Calculated properties

With vdW-DF3-opt2, we obtain for Na2CuAlP2 (Ibam) a mass per unit volume of 3.07 g/cm3 and a formation energy with respect to competing phases of -11 meV atom⁻¹.